Calculated properties

Within ωB97M-V//ωB97X-D3(BJ), the gas-phase dissociation TiPh(OMe)3⁻ → Ti(OMe)3⁻ + Ph (remark: not checked against measurements) is found to have a dissociation energy at 0 K of 3.50 eV.
Within ωB97M-V//ωB97X-D3(BJ), the gas-phase dissociation YCp2(SH)⁺ → YCp2⁺ + SH (remark: not checked against measurements) is found to have a dissociation energy at 0 K of 1.02 eV.